Simulation summary

Ir4CoAl5 (P4/mmm, tetragonal); r²SCAN; energy of formation: -1.0 eV per atom
Pt2NiCu5 (P-4m2); vdW-DF2 (remark: doubtful: it includes the strain energy of another functional's geometry); energy of formation: 0.0 eV per atom
NaLiMnI4 (I-4, tetragonal); HSE; energy of formation: -1.2 eV per atom
HfVO4 (Pmmm, orthorhombic); r²SCAN; energy of formation: -3.1 eV per atom
BiInO3 (bismuth indate) (Pnma, orthorhombic); GGA-PBEsol; energy of formation: -1.4 eV per atom
ZrCrGe (P-62m); HSE (remark: doubtful: it includes the strain energy of another functional's geometry); energy of formation: -0.5 eV per atom
NiNbP2 (P63/mmc, hexagonal); r²SCAN+rVV10; energy of formation: -0.8 eV per atom
MgRh2 (Fd-3m, cubic); GGA-PBEsol; energy of formation: -0.2 eV per atom
Hf3S2SeTe3 (P31m, trigonal), free-standing 2D crystal, 1-layer slab; r²SCAN+rVV10 (remark: doubtful: it includes the strain energy of another functional's geometry); energy of formation: -1.3 eV per atom
Mo2Co5Rh (Amm2, orthorhombic); GGA-PBEsol; energy of formation: -0.1 eV per atom
Cd4I5Br3 (Pm, monoclinic); PET-OMAD-S+D3(BJ) (machine-learned potential); energy of formation: -0.9 eV per atom
Ag2Co6CuIrAl6 (I4mm, tetragonal); AM05 (remark: doubtful: it includes the strain energy of another functional's geometry); energy of formation: -0.1 eV per atom